First-principles data

## amorphous InGaZnO₄ quenched at 270 K/ps, In atom (bonded to 5 O; 3.35 Å from the defect) at an O vacancy holding one H (charge +1; as H on metal; the missing O was bonded to 2 In and 2 Zn; nearest metals In at 1.9 Å, In at 2.4 Å, Zn at 2.8 Å, Zn at 2.8 Å and Zn at 3.0 Å)
r²SCAN results
remark: not checked against measurements; a learned potential made the glass; without the cell's charged background, about 0.2 eV higher per unit of positive charge; with the core hole its sign may differ
initial-state chemical shift of the In 1s binding energy from its mean in the defect-free film: 0.14 eV
In 1s binding energy shift in the initial-state approximation, relative to the same atom without the defect: 0.01 eV